DFT results

Calculations on the reaction Ru(CH2CHCH2)2* + O* → Ru(CH2CHCH2)(CH2CCH2)* + OH* on Ru(0001) with RPBE//rev-vdW-DF2 (remark: the barrier may be far too high, as the path may not begin at the reactant's lowest pose) yield an Ea relative to separately adsorbed reactants of 1.63 eV.
Calculations on the reaction Zn(C2H5)2F* + MoOF3* → MoO(C2H5)F3* + Zn(C2H5)F* on Mo(110) with rev-vdW-DF2 (remark: this method missed its lab check; a bond is so stretched that an adsorbate may be little more than its pieces; the barrier may be far too high, as the path may not begin at the reactant's lowest pose; only an estimate, as no saddle converged) yield an Ea relative to separately adsorbed reactants of 1.32 eV.
Calculations on the reaction Rh(EtCp)(cod)* + O* → Rh(cyclo[CH2CH2CHCHCH2CHCHCH])(EtCp)* + OH* on Rh(211) (cod: 1,5-cyclooctadiene) with rev-vdW-DF2 (remark: this method missed its lab check) yield an Ea relative to separately adsorbed reactants of 1.55 eV.
With r2SCAN+rVV10//rev-vdW-DF2, we obtain for NH(a) + O(a) → OH(a) + N(a) on Ir(111) (remark: the same calculation in rev-vdW-DF2 missed its lab check) an Ea relative to separately adsorbed reactants of 1.64 eV.